First-principles data

BaNb2O3(AsO4)2 in R-3m | r2SCAN | number of 5p electrons per barium atom in filled states: 6.0 | barycentre of the filled part of the Ba 5p band referenced to the valence band edge Ev: -10.26 eV | number of 4d electrons per niobium atom in filled states: 2.5 | barycentre of the filled part of the Nb 4d band referenced to the valence band edge Ev: -3.93 eV | number of 4s electrons per arsenic atom in filled states: 0.5 | barycentre of the filled part of the As 4s band referenced to the valence band edge Ev: -8.49 eV
K₂TlSbI₆ in R3 | r²SCAN+rVV10 | number of 3p electrons per potassium atom in filled states: 6.0 | barycentre of the filled part of the K 3p band referenced to the valence band edge Ev: -13.67 eV | number of 6s electrons per thallium atom in filled states: 1.9 | barycentre of the filled part of the Tl 6s band referenced to the valence band edge Ev: -4.57 eV | number of 6p electrons per thallium atom in filled states: 1.0 | number of 5s electrons per antimony atom in filled states: 2.0
La₂Ni₃PtGa₄ in P4̄m2 | r2SCAN | number of 5d electrons per lanthanum atom in filled states: 2.2 | occupied La 5d band center relative to the Fermi level: -2.62 eV | number of 4f electrons per lanthanum atom in filled states: 0.2 | occupied La 4f band center relative to the Fermi level: -1.70 eV | number of 3d electrons per nickel atom in filled states: 8.8 | occupied Ni 3d band center relative to the Fermi level: -1.83 eV
LiTlHfCl6 in P-31c | r²SCAN+rVV10 | number of 6s electrons per thallium atom in filled states: 2.0 | barycentre of the filled part of the Tl 6s band referenced to the valence band edge Ev: -2.81 eV | number of 6p electrons per thallium atom in filled states: 0.7 | number of 5d electrons per hafnium atom in filled states: 2.4 | number of 3p electrons per chlorine atom in filled states: 5.4 | barycentre of the filled part of the Cl 3p band referenced to the valence band edge Ev: -2.15 eV
Zr₃Cu in Imm2 | r2SCAN | number of 4d electrons per zirconium atom in filled states: 3.2 | occupied Zr 4d band center relative to the Fermi level: -1.56 eV | number of 3d electrons per copper atom in filled states: 9.6 | occupied Cu 3d band center relative to the Fermi level: -3.54 eV
La8Sb3As3 in C2 | r²SCAN+rVV10 | number of 5d electrons per lanthanum atom in filled states: 2.2 | number of 4f electrons per lanthanum atom in filled states: 0.2 | occupied La 4f band center relative to the Fermi level: -1.78 eV | number of 5s electrons per antimony atom in filled states: 1.5 | occupied Sb 5s band center relative to the Fermi level: -9.30 eV | number of 5p electrons per antimony atom in filled states: 3.6
BaSc(BO₃)₂ in C2/c | r2SCAN | number of 5p electrons per barium atom in filled states: 5.9 | barycentre of the filled part of the Ba 5p band referenced to the valence band edge Ev: -10.34 eV | number of 3d electrons per scandium atom in filled states: 1.1 | barycentre of the filled part of the Sc 3d band referenced to the valence band edge Ev: -3.06 eV | number of 2p electrons per boron atom in filled states: 1.0 | barycentre of the filled part of the B 2p band referenced to the valence band edge Ev: -4.00 eV
Ta3Nb2B6 in Cmmm | r2SCAN | number of 5d electrons per tantalum atom in filled states: 3.9 | occupied Ta 5d band center relative to the Fermi level: -3.97 eV | number of 4d electrons per niobium atom in filled states: 4.1 | occupied Nb 4d band center relative to the Fermi level: -3.34 eV | number of 2p electrons per boron atom in filled states: 2.5 | occupied B 2p band center relative to the Fermi level: -5.35 eV
HfNbCoSi2 in C2/m | r2SCAN | number of 5d electrons per hafnium atom in filled states: 3.2 | occupied Hf 5d band center relative to the Fermi level: -3.07 eV | number of 4d electrons per niobium atom in filled states: 4.4 | occupied Nb 4d band center relative to the Fermi level: -2.37 eV | number of 3d electrons per cobalt atom in filled states: 8.0 | occupied Co 3d band center relative to the Fermi level: -2.36 eV
Ba(O₂)₂ in C2/c | r2SCAN | number of 5p electrons per barium atom in filled states: 6.0 | occupied Ba 5p band center relative to the Fermi level: -11.96 eV | number of 2p electrons per oxygen atom in filled states: 4.2 | occupied O 2p band center relative to the Fermi level: -4.68 eV
AcPdI in R3̄m | r²SCAN+rVV10 | number of 4d electrons per palladium atom in filled states: 9.3 | barycentre of the filled part of the Pd 4d band referenced to the valence band edge Ev: -2.90 eV | number of 6d electrons per actinium atom in filled states: 1.9 | number of 5f electrons per actinium atom in filled states: 0.3 | barycentre of the filled part of the Ac 5f band referenced to the valence band edge Ev: -2.85 eV | number of 5p electrons per iodine atom in filled states: 5.2
Ti₃SnCN in P3̄m1 | r2SCAN | number of 3d electrons per titanium atom in filled states: 2.8 | occupied Ti 3d band center relative to the Fermi level: -3.01 eV | number of 5s electrons per tin atom in filled states: 1.4 | occupied Sn 5s band center relative to the Fermi level: -8.04 eV | number of 5p electrons per tin atom in filled states: 2.9 | occupied Sn 5p band center relative to the Fermi level: -3.94 eV
Mn₂GeTe₄ in Pnma | r²SCAN+rVV10 | number of 3d electrons per manganese atom in filled states: 5.4 | occupied Mn 3d band center relative to the Fermi level: -3.55 eV | number of 4s electrons per germanium atom in filled states: 1.5 | occupied Ge 4s band center relative to the Fermi level: -9.82 eV | number of 4p electrons per germanium atom in filled states: 2.4 | number of 5s electrons per tellurium atom in filled states: 1.8
MgCoFe2Ti3(PO4)6 in P1 | r²SCAN+U | number of 3p electrons per phosphorus atom in filled states: 1.0 | barycentre of the filled part of the P 3p band referenced to the valence band edge Ev: -7.74 eV | number of 2p electrons per oxygen atom in filled states: 5.1 | barycentre of the filled part of the O 2p band referenced to the valence band edge Ev: -5.52 eV
K₂FeMo₂O₈·2H₂O in P1̄ | r²SCAN+U | number of 3p electrons per potassium atom in filled states: 6.0 | barycentre of the filled part of the K 3p band referenced to the valence band edge Ev: -12.73 eV | number of 3d electrons per iron atom in filled states: 6.1 | barycentre of the filled part of the Fe 3d band referenced to the valence band edge Ev: -3.21 eV | number of 4d electrons per molybdenum atom in filled states: 3.4 | barycentre of the filled part of the Mo 4d band referenced to the valence band edge Ev: -5.39 eV
C6H16F4N2Si in P21 | r²SCAN+rVV10 | number of 2p electrons per carbon atom in filled states: 3.1 | barycentre of the filled part of the C 2p band referenced to the valence band edge Ev: -3.56 eV | number of 2p electrons per fluorine atom in filled states: 5.7 | barycentre of the filled part of the F 2p band referenced to the valence band edge Ev: -2.64 eV